Simulation summary

According to rigid-ion Morse (force field), ordered Sn0.125Ge0.125Si0.75O2 (C2/m) has a polycrystalline shear modulus in the Voigt-Reuss-Hill approximation of 137.7 GPa, a Hill-averaged Young's modulus of 357.2 GPa, a maximum zone-centre vibrational frequency of the computational cell of 1005 cm⁻¹ and a mixing enthalpy with respect to C2/m GeSi3O8 and C2/m SnSi3O8 of 9.211 meV/atom. At the PBEsol level, the (001) face of δ-HfN (film 11.3 angstroms in thickness) (remark: doubtful: it includes the strain energy of another functional's geometry) shows a surface energy per unit area of 1.81 J m-2. At the r²SCAN+rVV10 level, a neutral W vacancy (site 2 of 4) in ordered WS0.25Se1.75 (Pm) (supercell size: 24 atoms) shows an avg. 1NN radial relaxation around the defect (+ outward, − inward) of 0.015 Å and a maximum host-atom displacement Δr_max of 0.450 Å. According to PBE+D3(BJ), a two-dimensional crystal of alpha-ZrNI (Pmmn) (2 layers thick) has an ionization potential of 5.80 eV. According to vdW-DF2, ordered Hf0.5Ti0.5Ge (Amm2) (remark: doubtful: it includes the strain energy of another functional's geometry) has a formation energy per atom of -0.14 eV per atom. According to vdW-DF-C09, the (100) surface of SnPb3Se2Te2 (C2/m) (7.2 Å film) has an EA of 3.85 eV. At the LDA level, substitutional In on the Ga site (4-fold site) in inverse spinel MgGa2O4 (Imma) (1/16 substitution) (remark: doubtful: it includes the strain energy of another functional's geometry) shows a substitutional energy of 1.13 eV. According to SCAN, neutral Sb on the In site in ordered In0.5Al0.5As0.5Sb0.5 (P3m1) (supercell size: 36 atoms) has a calculated largest energy gap near the Fermi level of 0.417 eV and a calculated occupied-unoccupied gap of 0.417 eV.